DFT results

r2SCAN gives Zn3SiO6 [#20] a heat of formation of -1.75 eV/atom.
r2SCAN+rVV10 gives hexagonal C (0001)/cubic K2Se (111) a shortest nearest-neighbor distance across the interface of 3.18 angstrom and an interfacial dipole energy of 0.976 eV.